When the reaction [C7H17NO2Si]H* + Ru(EtCp)2 → [C7H17NO2Si]Ru(EtCp)* + EtCpH (Ru(EtCp)2 = bis(ethylcyclopentadienyl)ruthenium) at a full inhibitor layer of (3-aminopropyl)triethoxysilane (bound by APTES + H* → SiC7H18NO2* + C2H6O; 1.4 per nm²) on a-SiO2 slab with 4.1 surface OH per nm² (at a gas pressure of 10 Pa, in a 1.45 nm² simulation cell) is calculated with transition-state theory on ωB97M-V//r2SCAN+rVV10 (remark: not checked against measurements; an unconfirmed saddle; one patch of a glass that a learned potential made; the separated products may be too high; the slab has a lower form; with estimated vibrations), the log10 of the net rate per site in s⁻¹, ignoring competing reactions (150 °C) is -29.9.

When the reaction Y(MeCp)3 → C18H20Y* + H* (by C-H scission, on the surface's metal atoms; Y(MeCp)3 = tris(methylcyclopentadienyl)yttrium) on bare TiN(100) (1.16 nm² cell) is calculated with rev-vdW-DF2//r2SCAN+rVV10 (remark: not checked against measurements), the reaction energy (from the separated reactants to the adsorbed products) is -0.81 eV.

When an inhibitor layer of dichlorodimethylsilane (bound by SiMe2Cl2 + H* → SiC2H6Cl* + HCl) on a-HfO2 slab with 6.7 surface OH per nm² (1.19 nm² of surface per supercell) is calculated with HSE06-D3(BJ)//r2SCAN+rVV10 (remark: r2SCAN+rVV10 missed its lab check on layers' densities and losses; one patch of a glass that a learned potential made), the saturation coverage (until sites run out or further molecules gain over 1.1 eV less than the first) is 3.3 molecules per nm².

When the reaction O-H* + MoO2Cl2 → O-MoO2Cl* + HCl at a full inhibitor layer of butylsilane (bound by SiH3(nBu) + H* → SiC4H11* + H2; 2.7 per nm²) on a-Al2O3 slab with 7.2 surface OH per nm² (1.11 nm² of surface per supercell) is calculated with HSE06-D3(BJ)//r2SCAN+rVV10 (remark: not checked against measurements; one patch of a glass that a learned potential made; the slab has a lower form), the transition-state energy (relative to the separated reactants) is -0.47 eV, the activation barrier (from the adsorbed state) is 0.44 eV, the reaction energy (from the separated reactants to the adsorbed products) is -0.76 eV and the reaction energy (from the separated reactants to the separated products) is -0.46 eV.

When H2O adsorbed on a full inhibitor layer of acetylacetone (enol) (bound by Hacac → C5H7O2* + ½ H2; 2.7 per nm²) on bare Co(0001) (1.47 nm² cell) is calculated with rev-vdW-DF2//r2SCAN+rVV10 (remark: r2SCAN+rVV10 missed its lab check on layers' densities and losses), the molecular adsorption energy (negative if bound) is -0.30 eV.

We ran HSE06-D3(BJ)//r2SCAN+rVV10 on the reaction F* + Hf(NEtMe)4 → NEtMe* + HfF(NEtMe)3 (Hf(NEtMe)4 = tetrakis(ethylmethylamido)hafnium) on amorphous Si3N4 with 4.3 F and 4.3 NH per nm² (1.16 nm² cell) (remark: r2SCAN+rVV10 missed its lab check on barriers; crowded by its periodic images; its edge-sharing tetrahedra may be unusually reactive; one patch of a glass that a learned potential made; the slab has a lower form) and found that its activation barrier (from the adsorbed state) is 1.01 eV and its transition-state energy (relative to the separated reactants) is -0.47 eV.

We ran transition-state theory on r2SCAN+rVV10 on bis(ethylcyclopentadienyl)ruthenium adsorbed on a full inhibitor layer of imidazole (bound by imidazole → C3H3N2* + ½ H2; 6.1 per nm²), less one molecule per cell, on bare copper(111) (at a gas pressure of 10 Pa, in a 1.48 nm² simulation cell) (remark: not checked against measurements; with estimated vibrations) and found that its log10 of the equilibrium fractional coverage by the intact molecule, ignoring reactions (250 °C) is -7.6.

When MoCl5 adsorbed on a full inhibitor layer of (3-aminopropyl)triethoxysilane (bound by APTES → SiC7H18NO2* + C2H5O*; 1.3 per nm²), less one molecule per cell, on bare tungsten(110) (1.48 nm² of surface per supercell) is calculated with r2SCAN+rVV10, the shortest distance from the molecule's Cl to the surface's W is 2.45 Å, the shortest distance from the molecule's Mo to the surface's W is 2.70 Å, the height of the precursor's Mo above the undisturbed layer's top heavy atom is -2.4 Å and the net Bader charge of the adsorbed molecule is -1.97 e.